Simulation summary

Calculations on PdNi₂Zn₃ (1 1 0) in P4/mmm (film 7.8 angstroms in thickness) with GAM (remark: doubtful: it includes the strain energy of another functional's geometry) yield a surface energy σ of 1.5 J m⁻².
Calculations on the (11-20) surface of NbMoRuC in P-6m2 (7.5 Å film) with vdW-DF3-opt1 (remark: doubtful: it includes the strain energy of another functional's geometry) yield a surface energy σ of 2.9 J m⁻².
Calculations on Ca₆Pd₅Ag (0 1 0) in Cmmm (film 14.9 angstroms in thickness) with DFT-PBEsol yield a surface energy σ of 0.8 J m⁻².
With SevenNet-0 (machine-learned potential), we obtain for the (001) surface of NiNbO4 in C2/m (6.1 Å film) a surface energy σ of 0.6 J m⁻².
With DFT-PBEsol, we obtain for the (001) surface of CrRu3 in Pmmn (9.2 Å film) a surface energy σ of 3.0 J m⁻².
Calculations on a (1 0 0)-oriented surface of BiF₃ (bismuth trifluoride) in Cmcm (film 9.5 angstroms in thickness) with DFT-PBEsol yield a surface energy σ of 0.5 J m⁻².
With DFT (LDA), we obtain for NiSn₂ (0 1 0) in Pnma (film 4.0 angstroms in thickness) (remark: doubtful: it includes the strain energy of another functional's geometry) a surface energy σ of 1.0 J m⁻².
With DFT-PBEsol, we obtain for the (100) surface of Ta2Pt in I4/mcm (12.7 Å film) a surface energy σ of 2.8 J m⁻².